First-principles data

At the r2SCAN-D4//ωB97X-D3(BJ) level, the reaction BCl(NH2)2(g) + e⁻ → BCl(NH2)(g) + NH2⁺(g) + 2e⁻ (remark: not checked against measurements) shows a 0 K thermochemical limit for the reaction of 16.26 eV.
According to PBE0-D3(BJ)//ωB97X-D3(BJ), I⁻ production by DEA to gas-phase ZnI2 with ZnI as the neutral fragment (remark: not checked against measurements) has a 0 K thermochemical limit for the reaction of 0.20 eV.
At the PBE0-D3(BJ)//ωB97X-D3(BJ) level, ion-pair production in the gas phase (e + GeH3(SiH3) → GeH2(SiH3)⁺ + H⁻ + e) (remark: not checked against measurements) shows a 0 K thermochemical limit for the reaction of 10.28 eV.
According to r2SCAN-D4//ωB97X-D3(BJ), the SiCl3 + rearranged OCH2CF3⁺ + 2e⁻ channel in the electron ionization of gas-phase SiCl3(OCH2CF3) (remark: not checked against measurements) has a 0 K thermochemical limit for the reaction of 12.61 eV.